Calculated properties

| formula | space group | case | theory | H–N bond length at the defect [Å] | H···A distance (A = nearest acceptor faced by the defect H, here O) [Å] |
|---|---|---|---|---|---|
| theta-aluminum(III) oxide | C2/m, No. 12 | nitrogen-hydrogen pair (N_O–Hᵢ), Cs-symmetric center with net charge 0 at a 3-coordinated oxygen position | PBEsol at r2SCAN's lattice | 1.025 | 2.184 |